tetragonal barium titanium oxide (P4mm, #99), neutral H interstitial defect, cell size N_atoms = 40 by PBEsol -> net spin magnetic moment per cell 1 Bohr magnetons, highest spin magnetic moment among all atomic sites 0.290 Bohr magnetons